Formula	Space group	System	Theory	Remark	Result
InAlTi$_{6}$C$_{2}$	Pmma	2:2 superlattice	PET-OMAD-S (machine-learned potential)	-	Hill-averaged shear modulus G$_{H}$ 85.61 GPa; modulus of elasticity (Hill average) 215.2 GPa
Ru$_{4}$NbTaSc$_{2}$	P4/nmm	2:2 superlattice	GGA-PBEsol	-	volume 15.5 Å^3/atom
NaLi$_{2}$Si	I4/mmm	-	GGA-PBE	-	density ρ 1.557 g/cm^3; average nearest-neighbor distance ⟨d$_{NN}$⟩ 2.823 angstrom; unit-cell parameter a 4.617 angstrom; cell parameter along the c axis 6.500 angstrom; mean bond length at the Na site for 12-fold coordination 2.968 angstrom
Al$_{2}$Ni$_{2}$RuCuTi$_{2}$	P4mm	1:1 superlattice	WC	-	theoretical VBM–CBM gap 0.00 eV
GeSb$_{2}$Te$_{4}$	-	two-dimensional structure, bilayer, 180° twist, Te on top of Te	HSE	doubtful: the step to a band edge, which was taken from another method's bands, may not hold here	theoretical VBM–CBM gap 0.00 eV
Sn$_{2}$SSe$_{3}$	P3m1	-	PBE+D3(BJ)	-	ΔE$_{f}$ -0.40 eV per atom
TiZrSe$_{4}$	P-3m1	-	LDA	-	elastic modulus C$_{33}$ 52.38 GPa; elastic modulus C$_{44}$ 16.32 GPa; Poisson's ratio (Voigt–Reuss–Hill average) 0.222
NbTaNa$_{2}$O$_{6}$	R3	-	HSE06@PBE	-	theoretical VBM–CBM gap 4.70 eV